Calculated properties

Calculations on BaMgPF (P4/nmm, #129) (gap: HSE06, wavelength: 415, thickness: 500) with r²SCAN with independent particles and HSE06's gap yield a spread in the absorption edge across light polarizations of 0.24 eV, an abs. coeff. (415 nm) of 0.57 per μm, a theoretical maximum solar cell efficiency for a film 500 nm thick of 3.3 % and an ε∞ (IPA) of 5.40.
With r²SCAN with independent particles and r²SCANh's gap, we obtain for Mg4Hg4Si8P15N (P1, #1) (gap: own, wavelength: 589, thickness: 500) a spread in the absorption edge across light polarizations of 0.07 eV, an abs. coeff. (589 nm) of 0.00 per μm, a theoretical maximum solar cell efficiency for a film 500 nm thick of 13.2 % and an ε∞ (IPA) of 9.13.
Calculations on YCr(BO3)2 (R-3, #148) (gap: HSE06, wavelength: 589, thickness: 500) with r²SCAN+U with independent particles and HSE06's gap yield a spread in the absorption edge across light polarizations of 0.04 eV, an abs. coeff. (589 nm) of 0.00 per μm, a theoretical maximum solar cell efficiency for a film 500 nm thick of 0.0 %, an ε∞ (IPA) of 3.38 and an Abbe number of 47.4.
With r²SCAN+rVV10 with independent particles and G0W0's gap, we obtain for Re3Se4Br (P21/c) (gap: G0W0, wavelength: 589, thickness: 500) a spread in the absorption edge across light polarizations of 0.04 eV, an abs. coeff. (589 nm) of 0.00 per μm, a theoretical maximum solar cell efficiency for a film 500 nm thick of 14.6 % and an ε∞ (IPA) of 9.09.
With r²SCAN with independent particles and HSE06's gap, we obtain for BiMg2VO6 (Cmcm, #63) (gap: HSE06, wavelength: 589, thickness: 500) a spread in the absorption edge across light polarizations of 0.37 eV, an abs. coeff. (589 nm) of 0.00 per μm, a theoretical maximum solar cell efficiency for a film 500 nm thick of 0.0 %, an ε∞ (IPA) of 3.98 and an Abbe number of 26.2.
With r²SCAN with independent particles and HSE06's gap, we obtain for SrPbLa8Si6O26 (P3, #143) (gap: HSE06, wavelength: 589, thickness: 500) a spread in the absorption edge across light polarizations of 0.01 eV, an abs. coeff. (589 nm) of 0.00 per μm, a theoretical maximum solar cell efficiency for a film 500 nm thick of 0.0 %, an ε∞ (IPA) of 3.45 and an Abbe number of 48.3.
With r²SCAN with independent particles and HSE06's gap, we obtain for Al2MoO6 (P4_2/mnm, #136) (gap: HSE06, wavelength: 589, thickness: 500) a spread in the absorption edge across light polarizations of 0.38 eV, an abs. coeff. (589 nm) of 0.00 per μm, a theoretical maximum solar cell efficiency for a film 500 nm thick of 3.2 % and an ε∞ (IPA) of 5.34.
With r²SCAN with independent particles and HSE06's gap, we obtain for Ca2V2O7 (P-1) (gap: HSE06, wavelength: 589, thickness: 500) a spread in the absorption edge across light polarizations of 0.08 eV, an abs. coeff. (589 nm) of 0.00 per μm, a theoretical maximum solar cell efficiency for a film 500 nm thick of 0.0 %, an ε∞ (IPA) of 3.98 and an Abbe number of 26.7.
Calculations on cubic spinel ZnIn2O4 (gap: HSE06, wavelength: 589, thickness: 500) with r²SCAN with independent particles and HSE06's gap yield a spread in the absorption edge across light polarizations of 0.00 eV, an abs. coeff. (589 nm) of 0.00 per μm, a theoretical maximum solar cell efficiency for a film 500 nm thick of 1.9 %, an ε∞ (IPA) of 3.86 and an Abbe number of 21.4.
With r²SCAN with independent particles and HSE06's gap, we obtain for chalcopyrite BeSnAs2 (I-42d) (gap: HSE06, wavelength: 589, thickness: 500) a spread in the absorption edge across light polarizations of 0.12 eV, an abs. coeff. (589 nm) of 2.18 per μm, a theoretical maximum solar cell efficiency for a film 500 nm thick of 13.3 % and an ε∞ (IPA) of 10.80.
With r²SCAN with independent particles and HSE06's gap, we obtain for Sr6N3Cl2F (P-3m1, #164) (gap: HSE06, wavelength: 589, thickness: 500) a spread in the absorption edge across light polarizations of 0.03 eV, an abs. coeff. (589 nm) of 0.00 per μm, a theoretical maximum solar cell efficiency for a film 500 nm thick of 4.5 %, an ε∞ (IPA) of 4.19 and an Abbe number of 10.8.
Calculations on Ag2Zn2Mo3O12 (P1, #1) (gap: HSE06, wavelength: 589, thickness: 500) with r²SCAN+U with independent particles and HSE06's gap yield a spread in the absorption edge across light polarizations of 0.24 eV, an abs. coeff. (589 nm) of 0.00 per μm, a theoretical maximum solar cell efficiency for a film 500 nm thick of 0.4 %, an ε∞ (IPA) of 4.31 and an Abbe number of 21.7.